We ran r2SCAN on HSE06 geometries on the (F$_\text{O}$–Y$_\text{Al}$) defect complex in alpha-Al$_2$O$_3$ (R-3c) (charge 0, spin 1/2, about C1 symmetry, nucleus: Al with 6 O at 1.85 to 1.98 Å, 5.41 Å from the atom with the most spin) (remark: this charge is never the stable one; the isotropic part lacks core polarization) and found that its ²⁷Al isotropic hyperfine coupling constant is 24.6 MHz and its ²⁷Al dipolar hyperfine coupling b (A$_∥$ = a$_{iso}$ + 2b) is 1.18 MHz.